Computed values

LAK on r²SCAN geometries predicts that an O atom (bonded to 1 In, 2 Ga and 1 Zn; 2.72 Å from the defect) at interstitial H (charge +1; as a hydroxyl; nearest metals Zn at 2.5 Å, In at 2.6 Å, Ga at 2.9 Å, Zn at 2.9 Å and Zn at 3.1 Å) in amorphous InGaZnO4 generated with a cooling rate of 3 K/ps (remark: such values missed their lab check; a learned potential made the glass; includes a lasting rearrangement of the glass) has a C_Q (e²qQ/h) of ¹⁷O of -4.21 MHz.